Calculated properties

amorphous InGaZnO4 (cooled at 270 K/ps), In atom (neighbours O at 2.10, 2.13, 2.15 and 2.17 Å; nearest metal Zn at 3.15 Å; 1.93 Å from the defect) with the most spin in its sphere at an O vacancy (charge +1; the missing O was bonded to 2 In, 1 Ga and 1 Zn; nearest metals In at 1.9 Å, Zn at 2.3 Å, In at 2.8 Å, Ga at 3.3 Å and Ga at 3.4 Å) by LAK on r2SCAN geometries (remark: not checked against measurements; a learned potential made the glass; it may ionize in a larger cell; the isotropic part lacks core polarization; this form is never the stable one in HSE06) => isotropic ¹¹⁵In hyperfine coupling 4628 MHz, principal ¹¹⁵In hyperfine value (smallest in size) 4542 MHz, principal ¹¹⁵In hyperfine value (middle in size) 4552 MHz, principal ¹¹⁵In hyperfine value (largest in size) 4789 MHz